First-principles data

interstitial O near the interfaces of the HfO₂/SiO₂ stack on Si(110), 0.9 Å into the amorphous SiO2 from interface 3, the second interface of SiO2 with HfO2, bonded to 1 Hf + 1 O + 1 Si at charge 0, bonded to 1 Hf + 1 Si at charge -2 by TASK (remark: one site in one model; shallow levels aren't counted; includes a wider rearrangement of the stack) -> charge state of lowest formation energy over the whole Si band gap -2 e
interstitial O in the SiO₂/Si(001) interface region, 1.3 Å into the Si from interface 1, bonded to 2 Si at charge 0 by HSE06 (remark: one site in one model; shallow levels aren't counted; the defect moves or rebonds away from this site) -> charge state of lowest formation energy over the whole Si band gap 0.00 e
substitutional P on the Si site with added H near the Si₃N₄/Si(001) interface, at a depth of 1.2 Å in the Si from interface 1 by r2SCAN (remark: one site in one model; shallow levels aren't counted) -> charge state of lowest formation energy over the whole Si band gap 0.00 e
Si on Hf's site near the interface of Hf0.5Zr0.5O2/SiO2 on Si(001), O-coordinated site (CN = 6) in a-Hf₀.₅Zr₀.₅O₂, d = 0.7 Å from interface 2, the first SiO₂/Hf₀.₅Zr₀.₅O₂ junction by TASK (remark: one site in one model; shallow levels aren't counted) -> charge state of lowest formation energy over the whole Si band gap 0.00 e
undercoordinated Si site (one dangling bond, three bonds to Si) occupied by P instead of Si near the interface between a film of Al₂O₃ and its Si(001) substrate, depth 0.6 Å in the Si, lower (001) face against Al₂O₃, interface 2 by r2SCAN (remark: one site in one model; shallow levels aren't counted) -> charge state of lowest formation energy over the whole Si band gap 0.00 e
regular Si-Si bond with added H and F near the interface of Si4O5N2 on Si(001), at a depth of 1.0 Å in the Si from interface 1 by r2SCAN (remark: one site in one model; shallow levels aren't counted) -> charge state of lowest formation energy over the whole Si band gap 0.00 e
Si(001) surface covered with Si₂N₂O, Si dangling bond (backed by three Si, a centre of the Pb family) with added OH near the interface, at a depth of 0.9 Å in the Si from interface 1 by HSE06 (remark: one site in one model; shallow levels aren't counted; a lower structure may be missing; its depth differs with its charge) -> charge state of lowest formation energy over the whole Si band gap 0.00 e